Calculated properties

1. HgMg₃B₆O₁₃ in Cmm2: r2SCAN net spin moment 0.0 μB per atom
2. Al₃Ni₄Co in Cmmm: r2SCAN net spin moment 0.0 μB per atom